Simulation summary

DFT (r2SCAN) predicts that monoclinic Pt₃Ag₂ [C2/m, monoclinic] has a cell length a of 8.747 Å, a b-axis length of 4.002 Å, a unit-cell parameter c of 6.226 Å, a density of 16.62 g cm⁻³, an average nearest-neighbor distance of 2.777 Å and a lattice angle β of the conventional cell of 132.7 degrees.

DFT-PBEsol predicts that rhombohedral PbCdSSe(112̄0) surface [R3m, rhombohedral] (6.0 Å thick) has a calculated Eg (direct) of 1.813 eV.